{"compound": "O vacancy with added F near the interface of amorphous HfO2 on monolayer WS2", "system": "at a depth of 1.1 Å in amorphous HfO2 from interface 1", "method": "HISS", "remark": "one site in one model; shallow levels aren't counted", "charge state of lowest formation energy for EF from Ev to Ec of monolayer WS2 [e]": 1}